Formula & System & Method & Remark & Energy to desorb the etch product [eV] \\
\hline
fluorinated β-Ga2O3 (010) surface with an F coverage of 11.6 nm⁻² & reaction Ga(OiPr)* + 2 F* → Ga vacancy + GaF2(OiPr)(g) at a top Ga atom (originally bonded to 3 F and 2 O), surface unit cell of 1.37 nm² & RPBE//r2SCAN+rVV10 & not checked against measurements; the surface is metastable, as it has a lower form & 2.36 \\
β-ZrF4(100) with one added ZrF4 unit & reaction Zr* + 4 F* → ZrF4(g) at the added Zr atom (originally bonded to 6 F), 1.54 nm² cell & HSE06-D3(BJ)//r2SCAN+rVV10 & not checked against measurements & 1.63 \\